Computed values

With HSE06@PBE, we obtain for ZnCl2 (R-3m) a calculated band gap of 5.65 eV.
With PBE, we obtain for Zn4GeSiO8 (I-4) a calculated lowest direct band-gap energy E_dir of 2.509 eV.